Computed values

r²SCAN+rVV10 run on dried amorphous SiO2, with strained, exposed Si and 1.4 free OH per nm², reaction O-H* + Si2Cl6 → O-Si(SiCl3)Cl2* + HCl (first ligand exchange; SiCl3 = trichlorosilyl), 1.45 nm² supercell (remark: may bind too strongly, as part of the slab is held; one patch of a glass that a learned potential made) finished: ZPE correction to the activation energy relative to the adsorbed state = -0.03 eV, ΔZPE of adsorption prior to reaction = 0.02 eV